First-principles data

amorphous Si3N4 with 4.3 NH2 and 4.3 NH per nm², reaction [C5H7O2]* + Ru(EtCp)(NC4H4) → EtCp* + [C5H7O2]Ru(NC4H4) (Ru(EtCp)(NC4H4) = (ethylcyclopentadienyl)(pyrrolyl)ruthenium) at a full inhibitor layer of acetylacetone (enol) (bound by Hacac + NH2* → C5H7O2* + NH3; 3.4 per nm²), 1.16 nm² cell; optB88-vdW//r2SCAN+rVV10 (remark: not checked against measurements; from a constrained structure, not a true saddle; its edge-sharing tetrahedra may be unusually reactive; one patch of a glass that a learned potential made; the slab has a lower form); E_TS − E(separated reactants) 6.31 eV; ΔE‡ (from the adsorbed state) 7.21 eV
O-doped wurtzite Al₀.₈₃Sc₀.₁₇N with O on 6.25% of anion sites and charge-compensating vacancies on 2.08% of cation sites, stress-free, one quasi-random Al39Sc8N45O3 cell; LDA (remark: not checked against measurements); lattice parameter a 3.165 Å; c lattice parameter 4.932 Å
Co (No. 194), cleavage through a sheet of V on Co sites in the (0001) plane, 4.78 V per nm² or 1 per 4 primitive cells of the plane, neutral cell, cut between atomic planes 1.98 Å apart, with V on the relaxed surface after cleaving; PBEsol; Bader charge on V 0.86 e; shortest vanadium-cobalt distance 2.429 Å; z(V) − z(topmost host atom) 0.04 Å; local magnetic moment on V 1.21 Bohr magnetons
O-deficient orthorhombic Pca2_1 HfO₂ with uncompensated vacancies on 1.56% of the O sites, stress-free, Hf32O63 cell, single domain, axis 1 the long one and 3 along the polarization as counted from fluorite; r2SCAN (remark: not checked against measurements); piezoelectric stress constant e33 -1.38 C/m²; piezoelectric stress constant e31 -1.71 C/m²; piezoelectric stress constant e32 -1.43 C/m²; piezoelectric stress constant e15 -0.27 C/m²; piezoelectric stress constant e24 0.63 C/m²
extra La atom in OSG (SiCOH) with a methyl group on every Si, mean over cells' lowest sites; r2SCAN+rVV10 on r2SCAN geometries (remark: not checked against measurements; the glass is a bond-switching model); transition level ε(2+/+) measured from the VBM 1.63 eV; transition level ε(+/0) measured from the VBM 4.49 eV
low-density amorphous structure of InGaZnO₄ at 5.53 grams per cubic centimetre, O atom (bonded to 1 Ga and 3 Zn at 1.90 to 2.08 Å), defect-free, quenched sample 3; r2SCAN (remark: such values missed their lab check; a learned potential made the glass); ¹⁷O C_Q 1.67 MHz; asymmetry parameter η of the electric field gradient tensor 0.50
reaction CCHCHCHC(C)CHC* + O* → CCHC(C)CHCCHC* + OH* on the Ru(101̄1) surface; r2SCAN+rVV10//rev-vdW-DF2 (remark: the same calculation in rev-vdW-DF2 missed its lab check); ΔE‡ from the separately adsorbed reactants 1.54 eV
two H at a single O vacancy site in amorphous In Ga Zn oxide with In, Ga and Zn in the atomic ratio 1:3:2, mean over sites; r2SCAN + transition-state theory (remark: a learned potential made the glass; not checked against measurements); log10 of the jump rate in Hz at 100 °C, lowest-barrier H hop between metal neighbours, charge state 0 5.5; log10 of the jump rate in Hz at 250 °C, lowest-barrier H hop between metal neighbours, charge state 0 7.0; log10 of the jump rate in Hz at 400 °C, lowest-barrier H hop between metal neighbours, charge state 0 8.5
Mo_3 on single-layer MoS₂, unreacted with the surface; rev-vdW-DF2 (remark: the same calculation in r2SCAN+rVV10 missed its lab check; the flat form isn't level); energy of the heaped or upright form less the flat-lying form 0.14 eV
cadmium telluride CdTe (No. 216), in tension along [111], other stresses relaxed; r2SCAN; deformation energy ΔE at 15% strain in tension 116.8 meV/atom; deformation energy ΔE at 15.7% strain in tension 125.8 meV/atom; deformation energy ΔE at 16.2% strain in tension 133.8 meV/atom; deformation energy ΔE at 16.9% strain in tension 142.2 meV/atom; deformation energy ΔE at 17.5% strain in tension 150.4 meV/atom
hafnium zirconium oxide HfZrO₄ (No. 2), point defect Er_Zr, an ordered alloy, with the pure elements as reservoirs; r2SCAN with HSE06 band edges (remark: the guest's 4f shell is frozen; not checked against measurements); E_form (E_F at midgap) 0.88 eV; ground-state defect charge for E_F − E_V = E_g/2 -1 e
amorphous SiO2 with 4.1 OH per nm², O atom (in a molecule with no bond to the surface; bonded to H and C; donating an H bond to O) of intact adsorbed EtCOOH, coverage 0.69 per nm²; r2SCAN on r2SCAN+rVV10 geometries (remark: one small patch, and a learned potential made the glass; the surface is metastable, as it has a lower form); Bader charge on O in the ground state -1.26 e; Bader charge on O in the core-hole state, including the charge of the hole -0.80 e; number of electrons gained by the adsorbate on core-hole formation from Bader analysis, which overestimates the charge transfer 0.09
vacuum-separated HfO₂ (211) slab containing 5 cation planes and constructed from the antipolar orthorhombic structure (space group Pbca), indexed on a 10.0 × 5.2 × 5.0 Å cell, with 8 H2O taken up on each face per 89 Å² cell; r2SCAN on r2SCAN+rVV10 geometries (remark: not checked against measurements); formation energy relative to monoclinic P21/c bulk and gas-phase H₂O at 0 K -37.4 meV per cation; relative energy of the parent bulk polymorph, referenced to bulk monoclinic P21/c 44.1 meV per cation
amorphous In-Ga oxide (In:Ga = 3:1), O atom (bonded to 3 In; 3.47 Å from the defect) at an O vacancy (charge +2; the missing O was bonded to 2 In and 1 Ga; nearest metals In at 2.5 Å, In at 2.6 Å, Ga at 2.9 Å, Ga at 3.1 Å and In at 3.5 Å); LAK on r2SCAN geometries (remark: such values missed their lab check; a learned potential made the glass); ¹⁷O C_Q 5.33 MHz
solid Zn(Me)2, molecular crystal, space group P21/c, 4 formula units per primitive cell; rev-vdW-DF2; D_calc 1.746 g/cm³; lattice parameter along the unique axis 7.375 Å; lowest zone-centre optical phonon wavenumber 27 cm-1
Ga-adatom-stabilized clean GaN(0001)-(2×2) surface, reaction GeH4(g) → GeH3* + H* (dissociative adsorption; GeH3 goes to the Ga rest atom and H to the Ga adatom) at an adatom and the nearest rest atom (bare Ga and bare Ga), 1.05 nm² cell; r2SCAN+rVV10; Bader charge of reacting Ge (TS) 0.99 e; Bader charge of reacting H (TS) -0.24 e
the gas-phase ion-pair formation e⁻ + Zr(NMe2) → Zr⁺ + NMe2⁻ + e⁻; B2GP-PLYP-D3(BJ)//ωB97X-D3(BJ) (remark: not checked against measurements; a ground state's spin is unsure; an atom's spin-orbit lowering may be too small); thermochemical onset at 0 K 9.60 eV
CH₂C adsorbed on the Si-terminated CoSi₂(111) surface; rev-vdW-DF2; shortest adsorbate-to-substrate C–Si bond distance 1.85 Å; shortest adsorbate-to-substrate C–Co bond distance 1.95 Å; C-C bond length of the adsorbed species 1.33 Å; longest intra-adsorbate C-H bond length 1.10 Å
gaseous HfF2(OH)2, name: difluorodihydroxohafnium; ωB97X-D3(BJ); Hirshfeld partial charge on hafnium 0.96 e; Hirshfeld charge per F atom -0.29 e; Hirshfeld q(OH) per ligand -0.19 e
the gas-phase abstraction TaF5 + SiCl3 → TaF4 + SiCl3F; ωB97M-V//ωB97X-D3(BJ) (remark: this method missed its lab check on transition metals' reaction enthalpies; strong spin-orbit coupling is left out); ΔH_rxn at 298 K -74.7 kJ/mol; molar Gibbs energy change on reaction at 100 °C and a pressure of 1 bar -75.7 kJ/mol; molar Gibbs energy change on reaction at 200 °C and a pressure of 1 bar -76.1 kJ/mol; molar Gibbs energy change on reaction at 300 °C and a pressure of 1 bar -76.5 kJ/mol; molar Gibbs energy change on reaction at 400 °C and a pressure of 1 bar -77.0 kJ/mol
a-InGaZnO (In:Ga:Zn = 1:2:1), O atom (bonded to 3 Ga at 1.83 to 1.95 Å), defect-free, quenched sample 3; HSE06 on r2SCAN geometries (remark: such values missed their lab check; a learned potential made the glass); ¹⁷O C_Q 7.08 MHz
atomic H adsorbed on Ir(211) precovered with 5.5 H per nm², 1.82 nm² cell; rev-vdW-DF2; shortest adsorbate-to-substrate H–Ir bond distance 1.75 Å
O-deficient orthorhombic Pca2_1 Hf₀.₅Zr₀.₅O₂ with uncompensated vacancies on 3.12% of the O sites, (111) film at +2% biaxial strain, one quasi-random Hf16Zr16O62 cell; LDA (remark: not checked against measurements); mean static dielectric constant at fixed strain 24.9; static dielectric constant normal to the film at fixed strain 23.4; orientationally averaged ε_∞ 5.83; static dielectric tensor component ε_11 at fixed strain, with 1 along the long axis a 21.9; static dielectric tensor component ε_22 at constant strain 27.3; static dielectric constant along the polar c axis at fixed strain 25.4
bare Cu(111), reaction C3H7Cl2Si* → C3H7* + Cl2Si* at a full inhibitor layer of trichloro(propyl)silane (bound by Si(nPr)Cl3 → SiC3H7Cl2* + Cl*; 2.0 per nm²), 1.48 nm² cell; r2SCAN+rVV10 (remark: this method missed its lab check on layers' densities and losses; an unconfirmed saddle); activation energy barrier 1.55 eV